First-principles data

formula & system & method & remark & result \\
\hline
Si vacancy with added 4 H near the interface of SiO2 on 4H-SiC(11-20) & 2.3 Å into the 4H-SiC from interface 1 & DFT (r2SCAN) & one site in one model; not checked against measurements & binding energy (positive if bound) relative to 4 separate atoms of interstitial H 6.8 Å into the 4H-SiC (Fermi level at the CBM of 4H-SiC) 9.45 eV \\
Si0.5Ge0.5(100)-(2×1), with one Cl on each dimer atom & etch step (*Ge)GeCl3 + *Ge-Cl → *Ge + *Ge + GeCl4(g) (GeCl4 leaving, with a neighbour's Cl; once the site has reacted with 2 Cl2), one Ge at the site starts with bonds of 2.17, 2.17 and 2.18 Å to Cl and 2.57 Å to another Ge, simulation cell of 1.22 nm² & r2SCAN+rVV10 & this method missed its lab check on barriers; a lower path may exist; includes the strain of a crowded layer; one random arrangement of the alloy & forward activation barrier from an intermediate state 0.56 eV; reverse barrier from the adsorbed products 0.81 eV \\
initially bare TiN(100), after adding 8.4 O per nm² & one impact of a neutral 25 eV Ar atom, incident along the normal, aimed at a point 0.1 Å from the highest Ti atom, on a line that passes 0.10 Å from Ti at the top and 1.90 Å from O 0.2 Å above the top, slab at 0 K & r2SCAN+rVV10 on r2SCAN geometries & not checked against measurements; one trajectory, not a mean & energy of the relaxed post-impact slab and all outgoing species at rest, relative to the initial slab plus the isolated projectile 0.98 eV \\
α-AlF3(01-12) with an added AlF3 monomer & ligand transfer F* + SiI(CH3)3 → I* + SiF(CH3)3, which hands I to the added Al atom (originally bonded to 5 F), simulation cell with a 1.92 nm² cross-section parallel to the surface & r2SCAN+rVV10 & the product has a lower form & ZPVE correction to ΔE_rxn (separated products relative to separated reactants) -0.02 eV \\